Computed values

| crystal | symmetry | case | method | formation enthalpy [eV per atom] |
|---|---|---|---|---|
| MgNiFeSnSe4 | P21/m | - | r²SCAN+rVV10 | -0.6 |
| Ba2GaO3 | P-1 | - | r2SCAN meta-GGA | -2.5 |
| Ca2NiSi3 | Fmmm | - | r2SCAN meta-GGA | -0.6 |
| InAlSe2 | C2/c | - | r²SCAN+rVV10 | -0.8 |
| PbMnO3 | Fd-3m | - | r²SCAN+U+rVV10 | -1.5 |
| SrCuS2O6 | P21/c | - | r2SCAN meta-GGA | -1.8 |
| SrNi4Si | Pnma | - | r2SCAN meta-GGA | -0.3 |
| InGaSb4 | Cm | - | r²SCAN+rVV10 | -0.1 |
| NaIn3Al4Se8 | P1 | - | r²SCAN+rVV10 | -0.9 |
| Al2Hf3N5 | I4/mmm | - | r2SCAN meta-GGA | -1.5 |
| Th2IrCd | Cmcm | - | r2SCAN meta-GGA | -0.5 |
| AuPCl | C2/m | no spin | r²SCAN+rVV10 | -0.3 |